DFT results

The removal of one surface atom as AsBr3(g) on GaAs (110) surface, bare before adsorption, with 3.0 × 10¹⁴ Br atoms/cm² adsorbed (1.35 nm² cell) was studied in RPBE//r2SCAN+rVV10 (remark: not checked against measurements; a rebuilt layer, which a real surface needn't reach; an upper bound), where its lowest-energy removal cost among the sites examined, any ligands taken off the surface equals 2.89 eV.
The removal of one surface atom as CO2(g) on H-terminated 4H-SiC(000-1) (one H per top C atom) after adsorption of 2.0 O per nm² (0.98 nm² cell) was studied in RPBE//r2SCAN+rVV10 (remark: not checked against measurements; a rebuilt layer, which a real surface needn't reach; an upper bound; on the hexagonally stacked one of this polytype's two terraces), where its lowest-energy removal cost among the sites examined, any ligands taken off the surface equals 4.64 eV.
Within HSE06//r2SCAN+rVV10, the removal of one surface atom as SrCl2(g) on initially bare tetragonal SrTiO3(001), TiO2-ended, after adsorbing 9.9 HCl per nm² (1.21 nm² cell) (remark: not checked against measurements; a rebuilt layer, which a real surface needn't reach; an upper bound) is found to have a lowest-energy removal cost among the sites examined, any ligands taken off the surface of 3.03 eV.
Within r2SCAN+rVV10, the removal of one surface atom as NH3(g) on (0001)-oriented AlN with OH (θ = 0.75) and H2O (θ = 0.25) preadsorbed on separate top Al atoms, plus HF adsorbed at an areal density of 1.0 × 10¹⁴ cm⁻² (1.00 nm² cell) (remark: not checked against measurements; a rebuilt layer, which a real surface needn't reach; an upper bound; the polar slab has an unscreened field; the starting surface has a lower form) is found to have a lowest-energy removal cost among the sites examined, any ligands taken off the surface of 1.14 eV.
The removal of one surface atom as GeF(g) on Ge(100)-(2×1), with one H on each dimer atom, after replacing 0.8 H per nm² by F (1.28 nm² cell) was studied in rev-vdW-DF2//r2SCAN+rVV10 (remark: not checked against measurements; an upper bound), where its lowest-energy removal cost among the sites examined, any ligands taken off the surface equals 4.28 eV.